Simulation summary

## Ia-3 In2O3 containing 1.9×10²¹ Pb atoms/cm³ in place of 6.25% of the In atoms, neutral dopants periodically arranged on sites of symmetry 2 with 6-fold oxygen coordination, undoped lattice constants from r2SCAN, SOC omitted
HSE06 on r²SCAN geometries results
remark: not checked against measurements; another form is close in energy, and other methods may prefer it; its carriers are neither clearly free nor bound
theoretical majority-channel Pb s gap-level centroid, E − E_VBM: 2.58 eV
theoretical bottom of the majority-spin Pb s level in the gap above the valence band edge: 2.50 eV
theoretical highest energy of the majority-spin Pb s-like gap state above the top of the valence band: 2.76 eV
occupancy of the majority-spin in-gap Pb s level: 100 %
fraction of the majority-spin Pb s in-gap state localized on Pb: 35 %